Calculated properties

Formula & Space group & System & Method & Remark & Result \\
\hline
PbMg2As2O8 & R-3 & on the lattice of BaMg2As2O8 & TASK & - & calculated smallest direct gap 5.177 eV \\
Ag2MnSb2Se6 & C2/m & - & r2SCAN+rVV10 & - & net moment 0.4 μB per atom \\
C8H6O2 & P21/c & - & optB88-vdW & doubtful & hole mass (harmonic mean over directions) 4.533 m_e \\
In5Ga3Sb8 & C2/m & - & r2SCAN meta-GGA & - & density of states within about 0.4 eV of the Fermi level 0.556 states/eV per atom \\
Co4Ni3Ru & P2/m & - & MACE-MPA-0 (machine-learned potential) & without LO-TO splitting & top optical phonon 252 cm⁻¹ \\
InO2Tl & Ima2 & - & HSE06 hybrid DFT & - & density 7.697 g/cm³; mean distance to the nearest neighbour 2.171 Å; lattice constant a 6.171 Å; lattice constant b 8.627 Å; lattice constant c 5.692 Å; mean distance from the In site to its 4 nearest neighbours 2.062 Å \\
Pb2SnSrTe4 & P4/mmm & - & DFT (PBEsol) & - & energy of formation -0.7 eV per atom \\
Co2FeGe & P4/mmm & (001)-plane biaxial strain: +1.6% & DFT (PBEsol) & - & orbital moment of the most magnetic element 0.069 μB; energy relative to the unstrained cell 2.336 meV/atom; mean in-plane stress, positive in tension 2.760 GPa \\
FeNi4Pt4Ru & P4mm & (110) biaxial strain, ε_∥ = +1.5%, ε_⊥ = 0 & HSEsol & - & net moment 0.9 μB per atom \\
defect chalcopyrite Ga2HgTe4 & - & - & DFT (PBEsol) & - & volume 31 Å³ per atom \\
Ag2Au9Pd & C2/m & - & MACE-MPA-0 (machine-learned potential) & - & volume 18 Å³ per atom \\
TiRhPtCu & Pmmm & - & r2SCAN+D3(BJ)-ATM & - & energy of formation -0.7 eV per atom \\
C2Nb4SnZn & P-6m2 & - & PET-OMat-S (machine-learned potential) & - & shear modulus (Hill average) 82.73 GPa; Young's modulus (Hill average) 209.2 GPa; elastic constant C11 259.4 GPa; elastic constant C12 88.70 GPa; elastic constant C13 102.8 GPa; elastic constant C33 227.5 GPa \\
AuHgNi10 & C2/m & under +4.5% shear between [010] and [100] & r2SCAN meta-GGA & - & density of states within about 0.4 eV of the Fermi level 1.043 states/eV per atom; spin polarisation near the Fermi level -68.72 %; largest spin moment on one atom 0.759 μB \\
AgLuMo2O8 & P-3m1 & 15 GPa & HSE06 hybrid DFT & - & mean electron mass 1.48 electron masses \\
BaF2 & P63/mmc & at 12 GPa & r2SCAN meta-GGA & - & hole mass (harmonic mean over directions) 2.029 m_e; median energy of the optical transitions 14.13 eV \\